DFT results

InAlSb2 (space group P3m1), -0.75% uniaxial strain along [11-20] | PET-MAD-S 1.6 (machine-learned potential) (remark: without LO-TO splitting) | highest-frequency Γ mode without LO–TO splitting 311 cm^-1